Computed values

unsupported (001) nanosheet comprising 6 cationic layers of orthorhombic Pca21-ZrO₂, ε_biaxial = +1.5%, bare slab, polar axis ∥ [001], +/− faces defined by as-cut P
functional: PBEsol on r²SCAN+rVV10 geometries
remark: not checked against measurements; the film left that phase as it relaxed, and what it became depends on the search
slab excess energy over the equally strained bulk, divided by the combined area of both faces: 1.341 J/m^2
energy difference ΔE relative to the undeformed monoclinic (P21/c) bulk crystal: 462.2 meV per cation
vacuum level offset ΔE_vac (positive polar face minus negative polar face): -0.01 eV

free-standing Hf₀.₅Zr₀.₅O₂ slab (parent phase: antipolar orthorhombic Pbca, orientation: (010), cation layers: 2), Miller indices referred to a 10.0 × 5.2 × 5.1 Å cell, alternating Hf and Zr planes, clean surface
functional: r²SCAN on r²SCAN+rVV10 geometries
remark: not checked against measurements; the film left that phase as it relaxed, and what it became depends on the search
surface excess energy per unit area relative to the parent crystal, averaged over both sides: 1.373 J/m^2
ΔE vs. bulk monoclinic (P21/c): 1128.3 meV per cation
magnitude of the vacuum-level step across the film: 0.04 eV

isolated slab with 6 metal-atom layers built from bulk P42/nmc HfO₂ in the (001) orientation, top and bottom surfaces each with 3 H₂O added per 25 Å², Miller indices of the 3.6 × 3.6 × 5.2 Å cell
functional: PBEsol on r²SCAN+rVV10 geometries
remark: not checked against measurements; the film left that phase as it relaxed, and what it became depends on the search
surface excess energy per unit area relative to the parent crystal and gaseous H₂O at 0 K, averaged over both sides: -0.846 J/m^2
relative energy (references: bulk monoclinic P21/c and free H₂O, 0 K): -88.9 meV per cation